We ran TPSS on an ordered CdSe0.8Te0.2(100) slab (I-4m2) (4.5 Å film) and found that its electron affinity χ is 3.71 eV.

We ran LDA on a sheet of Bi3Sb3Se2STe6 (remark: doubtful) and found that its electron affinity χ is 4.40 eV.

When the (100) surface of ZrO2 (P42/nmc) (3.6 Å film) is calculated with PBE0@PBE, the electron affinity χ is 1.53 eV. As measured, ZrO2 (phase not stated) has an electron affinity of 2.07 eV.

We ran LDA on a two-dimensional crystal of SnPtS2TeSe and found that its electron affinity χ is 4.85 eV.

We ran PBE on a GaAlO3(0001) slab (R-3) (13.4 Å film) and found that its electron affinity χ is 3.03 eV.

When a sheet of Pt5S2Se8 (C2/m) (2 layers) is calculated with r2SCAN, the electron affinity χ is 4.69 eV.

We ran PBE on a Na4SnS4(001) slab (P-421c) (10.4 Å film) and found that its electron affinity χ is 3.43 eV.

When a two-dimensional crystal of WSeS is calculated with LDA (remark: doubtful), the electron affinity χ is 3.90 eV.